Simulation summary

[r2SCAN0] delafossite copper indium oxide, erbium substituting for indium, site fraction 1/7: net spin moment of the cell = 3 μB, largest spin moment on one atom = 2.979 μB
[DFT-PBEsol] PdCuP2O7 in C2, F at the O position (F_O) (site 3 of 4), substitution level 1/21 (remark: not the ground state; doubtful): net spin moment of the cell = 2 μB
[DFT-r2SCAN] Cs5H4Br in C2/m, neutral H vacancy (site 2 of 2), 30-atom cell: net spin moment of the cell = 1 μB, largest spin moment on one atom = 0.026 μB
[HLE16] MgHg2Te3 in P3m1, neutral Mg vacancy (V_Mg) (site 1 of 2), cell size N_atoms = 48 (remark: doubtful: the moment doesn't fit the electron count, so bands are partly filled on this k-mesh): net spin moment of the cell = 1.512 μB, largest spin moment on one atom = 0.163 μB
[DFT (LDA)] K2PbO3 (potassium plumbate) in Cmc21, P at the O position (P_O) (next to 2 Pb), substitution level 1/18: net spin moment of the cell = 1 μB, largest spin moment on one atom = 0.680 μB
[DFT-PBEsol] Ba2La2CoTe2O12 in R-3, neutral Co antisite on the La site (Co_La), cell size N_atoms = 38: net spin moment of the cell = 10 μB, largest spin moment on one atom = 2.731 μB
[MS1] NiMn2O4 (nickel manganite) in Imma, neutral Ni vacancy (V_Ni), cell size N_atoms = 28: net spin moment of the cell = 0.000 μB, largest spin moment on one atom = 4.204 μB
[DFT-PBEsol] AlSnO3 in P-31m, Zn substituting for Al, 1 in 6: net spin moment of the cell = 1 μB, largest spin moment on one atom = 0.146 μB
[DFT-HSE06] Ba2CaMnO6 in Fm-3m, Ru at the Mn position (Ru_Mn), substitution level 1/4: net spin moment of the cell = 5 μB, largest spin moment on one atom = 2.528 μB
[TASK] Bi2O2Se in I4/mmm, Cr substituting for Bi, 1 in 10: net spin moment of the cell = 3.003 μB, largest spin moment on one atom = 3.348 μB
[DFT-PBEsol] MgAl2GeN4 in I-42m, neutral Al vacancy (V_Al), cell size N_atoms = 40: net spin moment of the cell = 3 μB, largest spin moment on one atom = 0.470 μB
[DFT-r2SCAN] BaCeN2 in P63/mmc, neutral Ce vacancy (V_Ce), cell size N_atoms = 32: net spin moment of the cell = 3.999 μB, largest spin moment on one atom = 0.381 μB
[DFT-HSE06] LiTi3O6 in R3, neutral Ti-on-Li antisite, 40-atom cell (remark: doubtful): net spin moment of the cell = 1 μB, largest spin moment on one atom = 0.695 μB
[DFT-r2SCAN] Mg3CdZn2O6 in C222, neutral Mg vacancy (site 1 of 2), 48-atom cell: net spin moment of the cell = 2 μB, largest spin moment on one atom = 0.414 μB
[DFT-r2SCAN] AgMnInTe3 in P1, Se at the Te position (Se_Te) (next to 1 Ag, 1 In and 2 Mn), substitution level 1/18: net spin moment of the cell = 0.000 μB, largest spin moment on one atom = 4.465 μB
[vdW-DF2] LiNbO3-type zinc metatitanate in R3c, Re at the Ti position (Re_Ti), substitution level 1/8: net spin moment of the cell = 3.002 μB
[DFT-r2SCAN] ordered Ga0.125Al0.875P in P-42m, Si at the Al position (Si_Al) (site 2 of 4), substitution level 1/14 (remark: doubtful): net spin moment of the cell = 0.179 μB, largest spin moment on one atom = 0.020 μB
[r2SCAN+rVV10] Te4O9 in R-3, Li substituting for Te (6-fold site), 1 in 8: net spin moment of the cell = 0.999 μB, largest spin moment on one atom = 0.062 μB
[GAM] NaSrCuF6 in P312, neutral F vacancy, 27-atom cell: net spin moment of the cell = 4.992 μB, largest spin moment on one atom = 1.010 μB
[LDA+U] PbVAsO6 in P312, neutral Li interstitial, 27-atom cell: net spin moment of the cell = 0.998 μB, largest spin moment on one atom = 0.369 μB
[vdW-DF2] NaSr3TaO6 in R-3c, neutral Sr vacancy (V_Sr), cell size N_atoms = 44: net spin moment of the cell = 1.992 μB, largest spin moment on one atom = 0.418 μB
[SOGGA] ScPbIO6 in P312, neutral native I interstitial (I_i), cell size N_atoms = 27: net spin moment of the cell = 1 μB, largest spin moment on one atom = 0.209 μB
[DFT-r2SCAN] GaAl3As2Sb2 in P-4m2, neutral Sb vacancy, 32-atom cell (remark: doubtful): net spin moment of the cell = 0.481 μB, largest spin moment on one atom = 0.064 μB
[DFT-r2SCAN] Al7P2As5 in Cm, neutral As vacancy (V_As) (site 3 of 5), cell size N_atoms = 42: net spin moment of the cell = 1 μB, largest spin moment on one atom = 0.074 μB
[DFT-r2SCAN] SrBPO5 in P31, Si substituting for P, 1 in 9: net spin moment of the cell = 1 μB, largest spin moment on one atom = 0.176 μB
[LMBJ] Al3BP3As in Pmm2, Si substituting for P (next to 2 Al and 2 B), 1 in 12: net spin moment of the cell = 1 μB, largest spin moment on one atom = 0.180 μB
[optPBE-vdW] NiSeO3 (nickel selenite) in Pnma, neutral O vacancy (V_O) (3-fold site), cell size N_atoms = 40 (remark: not the ground state; doubtful: the moment doesn't fit the electron count, so bands are partly filled on this k-mesh): net spin moment of the cell = 15.76 μB, largest spin moment on one atom = 1.589 μB
[HSEsol] Cr3Se8 in R-3, neutral Se vacancy (4-fold site), 33-atom cell: net spin moment of the cell = 26.02 μB, largest spin moment on one atom = 3.255 μB
[DFT-HSE06] Ba3ScTi2O9 in P-3m1, neutral N at an interstitial site (N_i), cell size N_atoms = 30: net spin moment of the cell = 1 μB, largest spin moment on one atom = 0.384 μB
[DFT (LDA)] ordered In0.5Al0.5N in Pm, Si at the N position (Si_N) (site 3 of 8), substitution level 1/16 (remark: doubtful: the moment doesn't fit the electron count, so bands are partly filled on this k-mesh): net spin moment of the cell = 0.793 μB, largest spin moment on one atom = 0.327 μB
[DFT-r2SCAN] ordered In0.75Al0.25As0.875Sb0.125 in P3m1, Ge at the As position (Ge_As) (site 4 of 7), doped with 3.57% germanium (remark: doubtful): net spin moment of the cell = 0.009 μB, largest spin moment on one atom = 0.001 μB
[r2SCAN+D3(BJ)] β-ZnP2 in P21/c, B substituting for P (site 4 of 4), 1 in 16 (remark: doubtful: the moment doesn't fit the electron count, so bands are partly filled on this k-mesh): net spin moment of the cell = 1.099 μB, largest spin moment on one atom = 0.204 μB